Calculated properties

Crystal & Space group & Case & experiment & Method & Remark & Result \\
\hline
BaSi4O9 & P-6c2, no. 188 & - & - & r²SCAN+D3(BJ)-ATM & - & mean electronic relative permittivity 2.754; long-wavelength refractive index (mean over directions) 1.659; birefringence (extraordinary less ordinary index) -0.025 \\
CdS & P63mc & - & CdS (sphalerite, F-43m): band gap 2.42 eV (298 K) & evGW@r²SCAN & - & computed smallest direct gap 2.326 eV \\
Sc2S2Te & Immm, no. 71 & - & - & PET-OMAD-S (machine-learned potential) & - & bulk modulus 50 GPa \\
Mg3CdTe4 & Pmm2, no. 25 & - & - & SG4 & - & volume 33 Å³ per atom \\
ZnSnSeTe & P6_3mc, no. 186 & - & - & rVV10 & - & energy of formation -0.3 eV per atom \\
Sn3HfO8 & P-4m2, no. 115 & uniaxial strain ε = -1% along [001] & - & DFT (r2SCAN) & - & energy relative to the unstrained cell 0.624 meV/atom; uniaxial stress, positive in tension -1.442 GPa \\
BSi2As & I-42d, no. 122 & (100) biaxial strain, ε = +0.5% & - & DFT (r2SCAN) & - & computed band gap 0.3 eV \\
AlGaY2 & Fm-3m, no. 225 & - & - & MS-B86bl & - & volume 23 Å³ per atom \\
Ag2PbBr4 & C2/m & - & - & MACE-MPA-0 (machine-learned potential) & - & energy of formation -0.7 eV per atom \\
anatase titanium dioxide & - & - & TiO2 (phase not stated): Poisson's ratio 0.27; TiO2 (rutile, P42/mnm): longitudinal speed of sound 9.21 km/s (isotropic polycrystalline average), transverse speed of sound 5.14 km/s (polycrystal, Hill average from single-crystal data), Debye temperature 760 K & DFT-PBEsol & - & elastic constant C44 45.51 GPa; Poisson's ratio (Hill average) 0.363; longitudinal speed of sound in a polycrystal 8.274 km/s; transverse speed of sound in a polycrystal 3.833 km/s; elastic Debye temperature 571.9 K \\
Ta2CO & P3m1, no. 156 & in the unit cell of Ta2CN & - & MS1 & - & density of states within about 0.2 eV of the Fermi level 0.155 states/eV per atom; mean Fermi velocity 4.030 10⁵ m/s \\
WPbO5 & Cm, no. 8 & in the unit cell of SnWO5 & - & hybrid DFT (HSE06) & - & computed smallest direct gap 3.201 eV \\
MgHg4STe4 & Imm2 & -2% uniaxial strain along [001] & - & HISS & - & computed smallest direct gap 0.676 eV; energy relative to the unstrained cell 1.075 meV/atom; uniaxial stress, positive in tension -0.521 GPa \\
Nb2InB2 & Cmmm & - & - & PET-MAD-S 1.6 (machine-learned potential) & - & volume 14 Å³ per atom \\
RhYTe & F-43m, no. 216 & - & - & SCAN+rVV10 & - & volume 22 Å³ per atom \\
NbTaO2Br4I2 & Cm, no. 8 & - & - & HSE06+D3(BJ) & - & hole mass (harmonic mean over directions) 1.250 m_e; highest zone-centre vibration of the computed cell 426.2 cm⁻¹ \\
BaNi4O8 & R-3m & - & - & DFT-PBEsol & - & density of states within about 0.4 eV of the Fermi level 0.662 states/eV per atom; spin polarisation near the Fermi level 54.07 %; largest spin moment on one atom 0.723 μB \\
YGe2 & I4/mmm, no. 139 & - & - & hybrid DFT (HSE06) & - & volume 23 Å³ per atom \\
TlSiS3 & P-31m, no. 162 & (0001) biaxial strain, ε = +0.5% & - & PET-OMAD-S+D3(BJ) (machine-learned potential) & without LO-TO splitting & top optical phonon 538 cm⁻¹ \\
Si4Se7S & P3m1, no. 156 & - & - & HSE06+D3 & - & computed band gap 1.2 eV \\
W2V2CN & I-4m2, no. 119 & in the unit cell of Ti2W2CN & - & WC & - & density of states within about 0.2 eV of the Fermi level 0.692 states/eV per atom \\
CdNi4Yb & F-43m, no. 216 & - & - & r²SCAN+SOC & - & volume 14 Å³ per atom \\
tetragonal calcium tungstate & - & uniaxial strain ε = +3% along [001] & - & DFT-PBEsol & - & lowest optical phonon at the zone centre (negative if imaginary) 70.63 cm⁻¹ \\
ZnMgCd4Se5Te & Cm, no. 8 & (001) biaxial strain, ε = -3% & - & hybrid DFT (HSE06) & - & volume 28 Å³ per atom \\
NiCo3Fe8 & C2/m, no. 12 & - & - & MEAM (force field) & - & volume 12 Å³ per atom \\
AlB4N5 & I-4m2, no. 119 & (001) biaxial strain, ε = -2.25% & - & hybrid DFT (HSE06) & - & computed band gap 4.5 eV \\
InNaRb2I4 & P2/m, no. 10 & - & - & DFT-PBEsol & - & volume 42 Å³ per atom \\
Hf4SSe5Te2 & Pm, no. 6 & - & - & r²SCAN+SOC & doubtful: it includes the strain energy of another functional's geometry & energy of formation -1.2 eV per atom \\
Al3GaN3P & Amm2, no. 38 & at a pressure of 6 GPa & - & HSE12s & - & computed smallest direct gap 0.293 eV \\
Mg2Cd3S3Te2 & R3m & +1.6% uniaxial strain along [11-20] & - & hybrid DFT (HSE06) & without LO-TO splitting & top optical phonon 368 cm⁻¹ \\
BaSrCaFeO5 & Imm2 & at 4 GPa & - & DFT-PBEsol & - & lowest optical phonon at the zone centre (negative if imaginary) 92.20 cm⁻¹ \\
K2FBr & R-3m & - & - & DD-RSH-CAM & - & computed band gap 7.6 eV \\